Calculated properties

indium mononitride, sodium at the indium position, on 1 of 24 sublattice sites
functional: r2SCAN+D4
calculated E_LUMO − E_HOMO: 0.000 eV

tellurantimony (diantimony tritelluride), mercury at the antimony position, on 1 of 14 sublattice sites
functional: DFT-HSE06
calculated E_LUMO − E_HOMO: 0.000 eV

Pb3SnSe3Te (space group No. 38), neutral vacancy on the selenium sublattice (next to 4 Pb and 2 Sn), supercell of 32 atoms
functional: MS2
calculated E_LUMO − E_HOMO: 0.000 eV

vysotskite (PdS) (space group P42/m), Na substituting for Pd (site 1 of 3), 6.25% Na
functional: DFT-HSE06
calculated E_LUMO − E_HOMO: 0.087 eV
total spin magnetic moment of the cell: 1 Bohr magnetons
maximum atom-resolved spin moment: 0.117 Bohr magnetons

WMo3S6Te2 (space group No. 156), iron at the molybdenum position (site 3 of 3), 8.33% Fe substitution
functional: DFT-HSE06
calculated E_LUMO − E_HOMO: 0.000 eV
total spin magnetic moment of the cell: 2 Bohr magnetons
maximum atom-resolved spin moment: 3.133 Bohr magnetons

CaGeO3 perovskite (space group Pnma), V substituting for Ge, 1 in 8
functional: AM05
calculated E_LUMO − E_HOMO: 0.000 eV

Ca9Sn3O2 (space group No. 164), gallium at the tin position (site 2 of 2), on 1 of 6 sublattice sites
functional: DFT-r2SCAN
calculated E_LUMO − E_HOMO: 0.137 eV

MgZnSnO4 (space group Cm), S substituting for O (site 5 of 6), 1 in 16
functional: DFT-HSE06
calculated E_LUMO − E_HOMO: 1.287 eV

Bi10Se3 (space group No. 166)
functional: r2SCAN+D3(BJ)
calculated E_LUMO − E_HOMO: 0.000 eV

Sr2CuZn2Sb3 (space group P63/mmc), neutral Zn interstitial, 48-atom cell
functional: DFT-r2SCAN
calculated E_LUMO − E_HOMO: 0.000 eV

NaCdSb (space group No. 129), mercury at the cadmium position, on 1 of 8 sublattice sites
functional: DFT-r2SCAN
calculated E_LUMO − E_HOMO: 0.000 eV

ZnIn2GeN4 (space group I-42m), Au substituting for Zn, 1 in 4
functional: DFT-r2SCAN
calculated E_LUMO − E_HOMO: 0.000 eV

BaMg2Bi2 (space group No. 139), neutral vacancy on the barium sublattice, supercell of 45 atoms
functional: DFT-PBEsol
calculated E_LUMO − E_HOMO: 0.000 eV

Cu2HgSnS4 (space group I-42m), Ge substituting for Hg, 1 in 4
functional: r2SCAN+rVV10
calculated E_LUMO − E_HOMO: 0.000 eV

M-type lutetium orthotantalate (space group No. 15), phosphorus at the oxygen position (4-fold site), 3.12% P substitution
functional: DD-r2SCANH
calculated E_LUMO − E_HOMO: 2.598 eV
total spin magnetic moment of the cell: 1 Bohr magnetons
maximum atom-resolved spin moment: 0.450 Bohr magnetons

ordered Sn0.375Ge0.25Si0.375 (space group No. 156), neutral vacancy on the silicon sublattice (site 2 of 3), supercell of 32 atoms
functional: r2SCAN+SOC
calculated E_LUMO − E_HOMO: 0.000 eV

In4GaB2As7 (space group No. 44), neutral vacancy on the boron sublattice, supercell of 28 atoms
functional: DFT-HSE06
calculated E_LUMO − E_HOMO: 0.000 eV

CaAs2 (space group No. 11)
functional: DFT-HSE06
calculated E_LUMO − E_HOMO: 0.056 eV

SrHgO2 (space group No. 166), neutral vacancy on the mercury sublattice, supercell of 28 atoms
functional: DFT-HSE06
calculated E_LUMO − E_HOMO: 2.483 eV
total spin magnetic moment of the cell: 2 Bohr magnetons
maximum atom-resolved spin moment: 0.733 Bohr magnetons

Ta2NbVN4 (space group No. 187)
functional: HISS
calculated E_LUMO − E_HOMO: 0.000 eV

In2B2PAs3 (space group No. 8), neutral antisite arsenic on the boron sublattice (site 1 of 2), supercell of 32 atoms
functional: DFT-PBEsol
calculated E_LUMO − E_HOMO: 0.000 eV

PbCdSn2Te4 (space group No. 10), neutral antisite cadmium on the lead sublattice, supercell of 32 atoms
functional: DFT-HSE06
calculated E_LUMO − E_HOMO: 0.030 eV

In3PAs2 (space group No. 186), neutral vacancy on the phosphorus sublattice, supercell of 36 atoms
functional: DFT-r2SCAN
calculated E_LUMO − E_HOMO: 0.000 eV

MgZn5O6 (space group No. 6), copper at the zinc position (site 3 of 5), on 1 of 10 sublattice sites
functional: DD-RSH-CAM
calculated E_LUMO − E_HOMO: 4.238 eV
total spin magnetic moment of the cell: 1 Bohr magnetons
maximum atom-resolved spin moment: 0.908 Bohr magnetons